Computed values

Formula & Symmetry & System & Functional & Remark & Result \\
\hline
GaCoFeRu & No. 216 & Ni$_\text{Co}$ center, 1 in 8 & BEEF-vdW & - & density of states within about 0.4 eV of the Fermi level 0.704 states/eV per atom; spin polarisation near the Fermi level 12.47 %; net spin moment of the cell 35.22 μB; largest spin moment on one atom 2.812 μB \\
Sc$_8$C$_2$O & No. 12 & (110) slab, 11.2 Å film & HSE & doubtful: it includes the strain energy of another functional's geometry & surface energy 1.42 J/m2 \\
Nb$_5$TaAsP$_5$ & No. 1 & Te$_\text{As}$ center, 1 in 4 & r²SCAN & - & calculated gap between filled and empty levels 0.000 eV \\
CeGaO3 (cerium gallate) & R-3c & - & GGA-PBEsol & - & energy of formation -2.65 eV/atom \\
W3Ga & Pm-3n & - & r²SCAN & - & density of states within about 0.4 eV of the Fermi level 0.361 states/eV per atom \\
Fe$_2$O$_3$ & No. 167 & (10$\bar{1}$1) slab, 7.8 Å film & GGA-PBEsol & - & density of states within about 0.2 eV of the Fermi level 0.653 states/eV per atom; spin polarisation near the Fermi level -53.74 %; largest spin moment on one atom 2.589 μB \\
AlNiRuMn & No. 216 & - & GGA-PBEsol & - & density of states within about 0.4 eV of the Fermi level 0.711 states/eV per atom; spin polarisation near the Fermi level 55.35 %; largest spin moment on one atom 3.108 μB \\
FrAgSnCl4F2 & C2 & - & r²SCAN+SOC & - & energy of formation -1.73 eV/atom \\
BiSc$_3$Te$_2$ & No. 139 & (110) slab, 11.7 Å film & GGA-PBEsol & - & density of states within about 0.2 eV of the Fermi level 0.638 states/eV per atom \\
CoRu$_3$Sc$_2$ & No. 166 & Sc$_\text{Ru}^{0}$ center, 24-atom cell & r²SCAN & - & mean outward shift of the defect site's first shell of neighbours 0.030 Å; largest shift of a host atom 0.096 Å \\
Ag$_2$RhSr$_4$ & No. 12 & - & SOGGA & doubtful: it includes the strain energy of another functional's geometry & energy of formation -0.09 eV/atom \\
CuCaSb & No. 194 & Bi$_\text{Ca}$ center, 1 in 8 & r²SCAN & - & lattice constant a 4.415 Å; lattice constant c 8.380 Å; mean distance from the doped site to its 12 nearest neighbours 3.308 Å; change in volume per atom 0.937 % \\
RbK4F5 & C2/m & (110) surface, 10.8 Å film & HSE & - & calculated band gap 5.89 eV \\
InGa3 & - & (100) film, about 8 Å thick ({110} on the underlying tetragonal axes), with Pd for the outermost Ga & r²SCAN & - & work function 4.00 eV \\
SrPt2CuSi2 & P-3m1 & As substituting for Si, 1 in 8 & HSE & - & density of states within about 0.4 eV of the Fermi level 0.275 states/eV per atom \\
ZnCoRuTa & No. 216 & (110) slab, 8.5 Å film & r²SCAN+rVV10 & - & work function 4.75 eV \\
HfMnAs$_2$O$_8$ & No. 119 & - & GW (G0W0 from r²SCAN) & not the ground state & calculated widest gap near the Fermi level 4.171 eV; calculated gap between filled and empty levels 4.171 eV \\
NbTaAl$_2$O$_8$ & No. 8 & Sn$_\text{Al}$ center (site 1 of 2), 1 in 8 & HSE & - & calculated gap between filled and empty levels 0.000 eV \\
NiPtCo$_2$Fe$_2$ & No. 164 & - & GGA-PBEsol & - & energy of formation -0.03 eV/atom \\
Ga$_2$IrSc & No. 11 & - & r²SCAN & - & volume 16.7 Å³/atom \\
ZrHf$_2$SeTe$_5$ & No. 156 & - & rVV10 & - & density of states within about 0.4 eV of the Fermi level 0.267 states/eV per atom \\
Sn$_3$Sr$_2$O$_8$ & No. 12 & P$_\text{O}$ center (site 2 of 3), 1 in 16 & GGA-PBEsol & - & net spin moment of the cell 1 μB; largest spin moment on one atom 0.505 μB \\
Pt$_2$Ti$_2$SSe$_7$ & No. 156 & Te$_\text{Se}$ center (site 6 of 7), 1 in 21 & MS-B86bl & doubtful: it includes the strain energy of another functional's geometry & substitution energy 0.51 eV \\
Ag$_2$CuAu & No. 123 & - & OFR2 & - & density of states within about 0.4 eV of the Fermi level 0.280 states/eV per atom \\